Calculated properties

According to a collision-limit estimate on ωB97M(2)//PBE0-D3(BJ), the gas-phase reaction BCl2(OH) → BCl2 + OH (remark: not checked against measurements) has a log10 of an upper bound on the high-pressure rate constant in s⁻¹ (200 °C) of -50.1, a log10 of an upper bound on the high-pressure rate constant in s⁻¹ (300 °C) of -38.2 and a log10 of an upper bound on the high-pressure rate constant in s⁻¹ (400 °C) of -29.8.
At the a collision-limit estimate on r2SCAN-D4//PBE0-D3(BJ) level, the gas-phase reaction SbH2(SH) → SbH2 + SH (remark: not checked against measurements) shows a log10 of an upper bound on the high-pressure rate constant in s⁻¹ (200 °C) of -9.8, a log10 of an upper bound on the high-pressure rate constant in s⁻¹ (300 °C) of -5.2 and a log10 of an upper bound on the high-pressure rate constant in s⁻¹ (400 °C) of -1.9.
At the a collision-limit estimate on CCSD(T)//PBE0-D3(BJ) level, the gas-phase reaction [Zn(SiH3)2]2 → 2 Zn(SiH3)2 (remark: not checked against measurements) shows a log10 of an upper bound on the high-pressure rate constant in s⁻¹ (200 °C) of 12.2 and a log10 of an upper bound on the high-pressure rate constant in s⁻¹ (300 °C) of 13.0.
At the a collision-limit estimate on ωB97M-V//PBE0-D3(BJ) level, the gas-phase reaction ZrCl3 → ZrCl2 + Cl (remark: not checked against measurements; a ground state's spin is unsure) shows a log10 of an upper bound on the high-pressure rate constant in s⁻¹ (200 °C) of -39.7, a log10 of an upper bound on the high-pressure rate constant in s⁻¹ (300 °C) of -29.8 and a log10 of an upper bound on the high-pressure rate constant in s⁻¹ (400 °C) of -22.9.
According to a collision-limit estimate on r2SCAN-D4//PBE0-D3(BJ), the gas-phase reaction LaCp2(iBu) → LaCp2 + iBu (remark: not checked against measurements) has a log10 of an upper bound on the high-pressure rate constant in s⁻¹ (200 °C) of -7.3, a log10 of an upper bound on the high-pressure rate constant in s⁻¹ (300 °C) of -2.7 and a log10 of an upper bound on the high-pressure rate constant in s⁻¹ (400 °C) of 0.6.
According to a collision-limit estimate on r2SCAN-D4//PBE0-D3(BJ), the gas-phase reaction CoCp(CO)(PEt3) → CoCp(PEt3) + CO (remark: not checked against measurements; the functionals disagree widely) has a log10 of an upper bound on the high-pressure rate constant in s⁻¹ (200 °C) of -3.6, a log10 of an upper bound on the high-pressure rate constant in s⁻¹ (300 °C) of 0.4 and a log10 of an upper bound on the high-pressure rate constant in s⁻¹ (400 °C) of 3.2.
At the a collision-limit estimate on ωB97M-V//PBE0-D3(BJ) level, the gas-phase reaction BMe2(NH2) → BMe2 + NH2 (remark: not checked against measurements) shows a log10 of an upper bound on the high-pressure rate constant in s⁻¹ (200 °C) of -44.0, a log10 of an upper bound on the high-pressure rate constant in s⁻¹ (300 °C) of -33.0 and a log10 of an upper bound on the high-pressure rate constant in s⁻¹ (400 °C) of -25.2.
According to a collision-limit estimate on ωB97M(2)//PBE0-D3(BJ), the gas-phase reaction Si(NEtMe)(OMe)3 → Si(OMe)3 + NEtMe (remark: not checked against measurements) has a log10 of an upper bound on the high-pressure rate constant in s⁻¹ (200 °C) of -27.2, a log10 of an upper bound on the high-pressure rate constant in s⁻¹ (300 °C) of -18.9 and a log10 of an upper bound on the high-pressure rate constant in s⁻¹ (400 °C) of -13.1.
According to a collision-limit estimate on ωB97M-V//PBE0-D3(BJ), the gas-phase reaction AsCl2(NEt2) → AsCl2 + NEt2 (remark: not checked against measurements) has a log10 of an upper bound on the high-pressure rate constant in s⁻¹ (200 °C) of -7.1, a log10 of an upper bound on the high-pressure rate constant in s⁻¹ (300 °C) of -2.5 and a log10 of an upper bound on the high-pressure rate constant in s⁻¹ (400 °C) of 0.8.
According to a collision-limit estimate on PBE0-D3(BJ), the gas-phase reaction CrO2F2 → CrO2F + F (remark: not checked against measurements) has a log10 of an upper bound on the high-pressure rate constant in s⁻¹ (200 °C) of -26.2, a log10 of an upper bound on the high-pressure rate constant in s⁻¹ (300 °C) of -18.5 and a log10 of an upper bound on the high-pressure rate constant in s⁻¹ (400 °C) of -13.1.
According to a collision-limit estimate on PBE0-D3(BJ), the gas-phase reaction [Be(NEt2)2]2 → 2 Be(NEt2)2 (remark: not checked against measurements) has a log10 of an upper bound on the high-pressure rate constant in s⁻¹ (200 °C) of -0.3, a log10 of an upper bound on the high-pressure rate constant in s⁻¹ (300 °C) of 3.6 and a log10 of an upper bound on the high-pressure rate constant in s⁻¹ (400 °C) of 6.4.
According to a collision-limit estimate on CCSD(T)//PBE0-D3(BJ), the gas-phase reaction ReO3I → ReO3 + I (remark: not checked against measurements) has a log10 of an upper bound on the high-pressure rate constant in s⁻¹ (200 °C) of -14.1, a log10 of an upper bound on the high-pressure rate constant in s⁻¹ (300 °C) of -8.8 and a log10 of an upper bound on the high-pressure rate constant in s⁻¹ (400 °C) of -5.0.
At the a collision-limit estimate on ωB97M(2)//PBE0-D3(BJ) level, the gas-phase reaction Mo(C2H4)(CO)5 → Mo(C2H4)(CO)4 + CO (remark: not checked against measurements) shows a log10 of an upper bound on the high-pressure rate constant in s⁻¹ (200 °C) of 1.8, a log10 of an upper bound on the high-pressure rate constant in s⁻¹ (300 °C) of 4.7 and a log10 of an upper bound on the high-pressure rate constant in s⁻¹ (400 °C) of 6.7.
At the a collision-limit estimate on r2SCAN-D4//PBE0-D3(BJ) level, the gas-phase reaction IF5 → IF4 + F (remark: not checked against measurements) shows a log10 of an upper bound on the high-pressure rate constant in s⁻¹ (200 °C) of -23.5, a log10 of an upper bound on the high-pressure rate constant in s⁻¹ (300 °C) of -16.3 and a log10 of an upper bound on the high-pressure rate constant in s⁻¹ (400 °C) of -11.2.
At the a collision-limit estimate on ωB97M-V//PBE0-D3(BJ) level, the gas-phase reaction CoCp(C2Me2)(CO) → CoCp(CO) + butyne (C2Me2: 2-butyne, butyne: 2-butyne) (remark: not checked against measurements; unsure, as CCSD(T) disagrees; at the collision or kT/h limit) shows a log10 of an upper bound on the high-pressure rate constant in s⁻¹ (400 °C) of 13.1.
According to a collision-limit estimate on CCSD(T)//PBE0-D3(BJ), the gas-phase reaction InMe2(CH2Ph) → InMe2 + CH2Ph (remark: not checked against measurements) has a log10 of an upper bound on the high-pressure rate constant in s⁻¹ (200 °C) of -5.2, a log10 of an upper bound on the high-pressure rate constant in s⁻¹ (300 °C) of -0.8 and a log10 of an upper bound on the high-pressure rate constant in s⁻¹ (400 °C) of 2.2.
According to a collision-limit estimate on CCSD(T)//PBE0-D3(BJ), the gas-phase reaction ReO3Me → ReO3 + Me (remark: not checked against measurements) has a log10 of an upper bound on the high-pressure rate constant in s⁻¹ (200 °C) of -17.9, a log10 of an upper bound on the high-pressure rate constant in s⁻¹ (300 °C) of -11.6 and a log10 of an upper bound on the high-pressure rate constant in s⁻¹ (400 °C) of -7.1.
At the a collision-limit estimate on PBE0-D3(BJ) level, the gas-phase reaction BMe2(CF3) → BMe(CF3) + Me (remark: not checked against measurements) shows a log10 of an upper bound on the high-pressure rate constant in s⁻¹ (200 °C) of -30.2, a log10 of an upper bound on the high-pressure rate constant in s⁻¹ (300 °C) of -21.7 and a log10 of an upper bound on the high-pressure rate constant in s⁻¹ (400 °C) of -15.7.
At the a collision-limit estimate on ωB97M-V//PBE0-D3(BJ) level, the gas-phase reaction SiMe3(Me-amd) → SiMe3 + Me-amd (Me-amd: N,N'-dimethylacetamidinato) (remark: not checked against measurements) shows a log10 of an upper bound on the high-pressure rate constant in s⁻¹ (200 °C) of -24.9, a log10 of an upper bound on the high-pressure rate constant in s⁻¹ (300 °C) of -17.0 and a log10 of an upper bound on the high-pressure rate constant in s⁻¹ (400 °C) of -11.4.
According to a collision-limit estimate on ωB97M(2)//PBE0-D3(BJ), the gas-phase reaction TaF4(OSiMe3) → TaF4 + OSiMe3 (remark: not checked against measurements) has a log10 of an upper bound on the high-pressure rate constant in s⁻¹ (200 °C) of -39.7, a log10 of an upper bound on the high-pressure rate constant in s⁻¹ (300 °C) of -29.4 and a log10 of an upper bound on the high-pressure rate constant in s⁻¹ (400 °C) of -22.2.
At the a collision-limit estimate on ωB97M(2)//PBE0-D3(BJ) level, the gas-phase reaction Mg(OiPr)2 → Mg(OiPr) + OiPr (remark: not checked against measurements) shows a log10 of an upper bound on the high-pressure rate constant in s⁻¹ (200 °C) of -23.8, a log10 of an upper bound on the high-pressure rate constant in s⁻¹ (300 °C) of -16.3 and a log10 of an upper bound on the high-pressure rate constant in s⁻¹ (400 °C) of -11.0.
According to a collision-limit estimate on r2SCAN-D4//PBE0-D3(BJ), the gas-phase reaction BCpCl2 → BCpCl + Cl (remark: not checked against measurements) has a log10 of an upper bound on the high-pressure rate constant in s⁻¹ (200 °C) of -34.9, a log10 of an upper bound on the high-pressure rate constant in s⁻¹ (300 °C) of -25.9 and a log10 of an upper bound on the high-pressure rate constant in s⁻¹ (400 °C) of -19.5.
According to a collision-limit estimate on ωB97M-V//PBE0-D3(BJ), the gas-phase reaction Ga(dmap)3 → Ga(dmap)2 + dmap (dmap: 1-dimethylamino-2-propoxo) (remark: not checked against measurements) has a log10 of an upper bound on the high-pressure rate constant in s⁻¹ (200 °C) of -22.9, a log10 of an upper bound on the high-pressure rate constant in s⁻¹ (300 °C) of -15.1 and a log10 of an upper bound on the high-pressure rate constant in s⁻¹ (400 °C) of -9.6.
At the a collision-limit estimate on ωB97M(2)//PBE0-D3(BJ) level, the gas-phase reaction Co(thd)3 → Co(thd)2 + thd (thd: 2,2,6,6-tetramethyl-3,5-heptanedionato) (remark: not checked against measurements; the functionals disagree widely) shows a log10 of an upper bound on the high-pressure rate constant in s⁻¹ (200 °C) of -9.1, a log10 of an upper bound on the high-pressure rate constant in s⁻¹ (300 °C) of -3.4 and a log10 of an upper bound on the high-pressure rate constant in s⁻¹ (400 °C) of 0.6.
According to a collision-limit estimate on r2SCAN-D4//PBE0-D3(BJ), the gas-phase reaction MoF5(NiPr2) → MoF5 + NiPr2 (remark: not checked against measurements) has a log10 of an upper bound on the high-pressure rate constant in s⁻¹ (200 °C) of -2.5, a log10 of an upper bound on the high-pressure rate constant in s⁻¹ (300 °C) of 1.5 and a log10 of an upper bound on the high-pressure rate constant in s⁻¹ (400 °C) of 4.3.
According to a collision-limit estimate on CCSD(T)//PBE0-D3(BJ), the gas-phase reaction [MgI2]2 → 2 MgI2 (remark: not checked against measurements) has a log10 of an upper bound on the high-pressure rate constant in s⁻¹ (200 °C) of 1.3, a log10 of an upper bound on the high-pressure rate constant in s⁻¹ (300 °C) of 4.1 and a log10 of an upper bound on the high-pressure rate constant in s⁻¹ (400 °C) of 6.0.
According to a collision-limit estimate on CCSD(T)//PBE0-D3(BJ), the gas-phase reaction MoCl5(NCMe) → MoCl5 + MeCN (NCMe: acetonitrile) (remark: not checked against measurements) has a log10 of an upper bound on the high-pressure rate constant in s⁻¹ (200 °C) of 11.1, a log10 of an upper bound on the high-pressure rate constant in s⁻¹ (300 °C) of 12.3 and a log10 of an upper bound on the high-pressure rate constant in s⁻¹ (400 °C) of 13.1.
According to a collision-limit estimate on CCSD(T)//PBE0-D3(BJ), the gas-phase reaction SiCl(OiPr)3 → SiCl(OiPr)2 + OiPr (remark: not checked against measurements) has a log10 of an upper bound on the high-pressure rate constant in s⁻¹ (200 °C) of -37.4, a log10 of an upper bound on the high-pressure rate constant in s⁻¹ (300 °C) of -27.2 and a log10 of an upper bound on the high-pressure rate constant in s⁻¹ (400 °C) of -20.0.
At the a collision-limit estimate on ωB97M-V//PBE0-D3(BJ) level, the gas-phase reaction GaH2(OSiMe3) → GaH2 + OSiMe3 (remark: not checked against measurements) shows a log10 of an upper bound on the high-pressure rate constant in s⁻¹ (200 °C) of -32.3, a log10 of an upper bound on the high-pressure rate constant in s⁻¹ (300 °C) of -23.5 and a log10 of an upper bound on the high-pressure rate constant in s⁻¹ (400 °C) of -17.2.
At the a collision-limit estimate on PBE0-D3(BJ) level, the gas-phase reaction Sb(iPr)3 → Sb(iPr)2 + iPr (remark: not checked against measurements) shows a log10 of an upper bound on the high-pressure rate constant in s⁻¹ (200 °C) of -2.6, a log10 of an upper bound on the high-pressure rate constant in s⁻¹ (300 °C) of 1.4 and a log10 of an upper bound on the high-pressure rate constant in s⁻¹ (400 °C) of 4.2.
According to a collision-limit estimate on CCSD(T)//PBE0-D3(BJ), the gas-phase reaction GaH3(SMe2) → GaH3 + Me2S (remark: not checked against measurements) has a log10 of an upper bound on the high-pressure rate constant in s⁻¹ (200 °C) of 8.6, a log10 of an upper bound on the high-pressure rate constant in s⁻¹ (300 °C) of 9.9 and a log10 of an upper bound on the high-pressure rate constant in s⁻¹ (400 °C) of 10.9.
At the a collision-limit estimate on CCSD(T)//PBE0-D3(BJ) level, the gas-phase reaction SnMe3(SiCl3) → SnMe3 + SiCl3 (remark: not checked against measurements) shows a log10 of an upper bound on the high-pressure rate constant in s⁻¹ (200 °C) of -13.4, a log10 of an upper bound on the high-pressure rate constant in s⁻¹ (300 °C) of -7.7 and a log10 of an upper bound on the high-pressure rate constant in s⁻¹ (400 °C) of -3.6.